Computed values

## ZrBrCl [P2₁/m, #11], sheet, 2 layers thick
r²SCAN+D3(BJ)-ATM results
cleavage energy: 0.2 J/m2

## NaGaGeS₄ [I-4, #82]
HSE results
lattice constant a: 6.206 Å
lattice constant c: 8.946 Å

## BaMg₂PtSi [I4mm, #107], neutral Mg vacancy (VMg), 25 atoms/cell
mBEEF results
remark: doubtful: the average over energy may be far from the value at the Fermi level itself, and can even change the other way
density of states within about 0.4 eV of the Fermi level: 0.480 states/eV per atom

## MgSc₂Pt₂ [P4/mbm, #127], (100) surface plane, 7.5-Å-thick slab
r²SCAN results
mean distance to the nearest neighbour: 2.674 Å
distance between the film's outermost nuclei: 6.058 Å
shortest distance between two atoms: 2.649 Å

## Se₂S [P2₁, #4], neutral antisite S on the Se sublattice (SSe) (site 1 of 2), 48 atoms/cell
HSE06+D3(BJ) results
calculated widest gap near the Fermi level: 2.248 eV
calculated gap between filled and empty levels: 2.248 eV

## MgCu2V2O8 [C2/m], Cl substituting for O (next to 2 Cu and 1 V), 1 in 16
DFT-LDA results
remark: not the ground state; doubtful: it includes the strain energy of another functional's geometry
substitution energy: 0.5 eV

## Fe₁₄CoSi [Cmmm, #65]
vdW-DF2 results
density of states within about 0.4 eV of the Fermi level: 1.008 states/eV per atom
spin polarisation near the Fermi level: 5.60 %
largest spin moment on one atom: 2.275 μB

## InPS₂Se₂ [C2, #5], (100) surface plane, 5.9-Å-thick slab
r²SCAN results
remark: doubtful: it includes the strain energy of another functional's geometry
surface energy: 0.3 J/m2